Simulation summary

1. tetragonal Cu1 Hf1 (space group P4/nmm), lattice parameters set to HfPd values: GGA-PBEsol calculated bandgap energy 0.00 eV
2. tetragonal Ba1 P1 Ru1 (space group P4/nmm): mBEEF E_form -0.91 eV/atom
3. monoclinic Bi2 Sn2 Te5 (space group Cm): SevenNet-l3i5 (machine-learned potential) volume per atom 36.3 Å³ per atom
4. tetragonal Hf1 Sb2 Ti5 (space group P4̄m2): r2SCAN meta-GGA (remark: doubtful: the average over energy may be far from the value at the Fermi level itself, and can even change the other way) density of states within about 0.2 eV of the Fermi energy 1.529 states/eV per atom
5. trigonal Cd3 Hg3 Se5 Te1 (space group P3m1), (101̄0)-plane biaxial strain: -1.5%, cell clamped out of plane: r2SCAN meta-GGA (remark: without LO-TO splitting) highest optical phonon frequency at Γ 195 cm^-1
6. tetragonal Cd1 Ga1 Sn2 (space group P4/mmm): r2SCAN meta-GGA mass per unit volume 7.317 g/cm^3, average distance from each atom to its closest neighbor 3.137 angstrom, unit-cell parameter a 3.366 angstrom, lattice parameter c 8.405 angstrom, average distance from the Cd site to its 12 nearest neighbors 3.292 angstrom
7. rhombohedral Ba1 F6 Sn1 (space group R3̄m), ε_[112̄0] = +1%, uniaxial: GGA-PBEsol (remark: without LO-TO splitting) highest optical phonon frequency at Γ 563 cm^-1
8. orthorhombic Ge2 Si3 Sn5 (space group Imm2): HISS volume per atom 27.1 Å³ per atom
9. cubic Hg1 In1 Sc2 (space group Fm3̄m): GGA-PBEsol wavenumber of the lowest-lying optical phonon at the Brillouin zone centre (negative if imaginary) 90.78 cm^-1
10. cubic In1 Pt7 (space group Fm3̄m): DFT-LDA volume per atom 15.2 Å³ per atom
11. LiSbF6 (space group Fm-3m): PET-MAD-S 1.6 (machine-learned potential) (remark: without LO-TO splitting) highest optical phonon frequency at Γ 653 cm^-1
12. monoclinic Ge2 Sr1 Zn2 (space group C2/m): GGA-PBEsol (remark: doubtful) isotropically averaged Drude plasma energy 2.135 eV
13. triclinic Cl3 I3 In2 Pb1 (space group P1): GGA-PBEsol average Cl nearest-neighbor distance 2.565 angstrom
14. HfTaTi2N4 (space group Cmmm): HISS calculated bandgap energy 0.00 eV
15. InMnGaF6 (space group P312), -3% biaxial strain in the (0001) plane: PBEsol+U maximum spin magnetic moment on a single atom 4.677 μB
16. tetragonal Al1 Ca1 Lu2 O1 (space group P4/mmm), lattice parameters set to CaY₂AlO values: HSE12s calculated bandgap energy 0.00 eV
17. tetragonal Ag1 Ca2 (space group I4/mcm): vdW-DF3-opt1 volume per atom 29.5 Å³ per atom
18. orthorhombic Cd1 Se1 Te1 Zn1 (space group I2₁2₁2₁): DD-r²SCANH calculated bandgap energy 1.85 eV
19. Ca4OS3 (space group Pmn21), +1.2% shear strain between [100] and [010]: PET-MAD-S 1.6 (machine-learned potential) energy relative to the unstrained structure 0.051 meV per atom, stress in shear 0.057 GPa
20. Tl2BiAsTe4 (space group P2/m): GGA-PBEsol unit-cell parameter a 7.599 angstrom, b lattice parameter 4.362 angstrom, lattice parameter c 8.050 angstrom, mass per unit volume 7.880 g/cm^3, average distance from each atom to its closest neighbor 3.054 angstrom, lattice parameter β (conventional cell) 108.1 deg
21. tetragonal Ge1 P1 V1 (space group I4mm): DFT-LDA wavenumber of the lowest-lying optical phonon at the Brillouin zone centre (negative if imaginary) 189.2 cm^-1
22. monoclinic As2 Au1 In1 (space group P2/m): r²SCAN+SOC density of states within about 0.2 eV of the Fermi energy 0.362 states/eV per atom
23. L12 Pt₃Ag (space group Pm3̄m): optB86b-vdW (remark: doubtful) density of states within about 0.2 eV of the Fermi energy 0.947 states/eV per atom
24. Na2LiP (space group P63/mmc): r2SCAN meta-GGA E_form -0.59 eV/atom
25. rhombohedral O1 Ta1 (space group R3̄m): LDA+SOC wavenumber of the lowest-lying optical phonon at the Brillouin zone centre (negative if imaginary) 186.2 cm^-1
26. cubic Ag5 Ca1 (space group F4̄3m): HSE06 hybrid DFT volume per atom 20.6 Å³ per atom
27. hexagonal Cu3 Nb4 (space group P6/mmm): PET-MAD-S 1.6 (machine-learned potential) polycrystalline shear modulus in the Voigt-Reuss-Hill approximation 66.95 GPa, polycrystalline Young's modulus (Hill) 177.6 GPa, elastic stiffness constant C11 261.4 GPa, elastic stiffness constant C12 131.0 GPa, elastic stiffness constant C13 107.7 GPa, elastic stiffness constant C33 315.7 GPa
28. hexagonal In2 Ir1 Mg4 Pt1 (space group P6̄m2): HSE06 hybrid DFT calculated bandgap energy 0.00 eV
29. tetragonal Ge1 O4 Sn1 (space group I4̄m2), (001) plane strained biaxially by -1.6%: r²SCANh calculated Eg^dir 3.609 eV
30. Ta2NbSb (space group P42/mmc): PET-MAD-S 1.6 (machine-learned potential) volume per atom 18.3 Å³ per atom
31. normal spinel MgAl₂O₄: SCAN0 calculated Eg^dir 8.414 eV
32. rhombohedral Li1 Mg1 N3 O6 (space group R3m): GGA-PBEsol compression modulus 38 GPa